{"formula": "Mn3Co8Si5", "sg": "Pm-3m, cubic", "xc": "r²SCAN", "ρ_calc [g cm⁻³]": 7.46, "E_compound − E_competing phases [meV atom⁻¹]": 5, "cohesive energy (E_coh) [eV atom⁻¹]": 4.91, "total density of states (TDOS) at EF [per eV per atom]": 0.19}
{"formula": "GdNi2Ga", "sg": "Pmma, orthorhombic", "xc": "r²SCAN", "ρ_calc [g cm⁻³]": 8.79, "E_compound − E_competing phases [meV atom⁻¹]": -1, "cohesive energy (E_coh) [eV atom⁻¹]": 4.57, "total density of states (TDOS) at EF [per eV per atom]": 0.45}
{"formula": "YRhGe2", "sg": "Immm, orthorhombic", "xc": "r²SCAN", "ρ_calc [g cm⁻³]": 7.44, "E_compound − E_competing phases [meV atom⁻¹]": -13, "cohesive energy (E_coh) [eV atom⁻¹]": 5.23, "total density of states (TDOS) at EF [per eV per atom]": 0.25}
{"formula": "Ge3P4", "sg": "P-43m, cubic", "xc": "r²SCAN", "ρ_calc [g cm⁻³]": 3.98, "E_compound − E_competing phases [meV atom⁻¹]": 45, "cohesive energy (E_coh) [eV atom⁻¹]": 3.57}